Task: estimate the ωB97M-V without VV10//ωB97X-D3(BJ) result for gaseous SiH2(OMe)2 (name: dimethoxysilane) (remark: not checked against measurements).
Answer: isotropic static electronic polarizability 8.86 Å³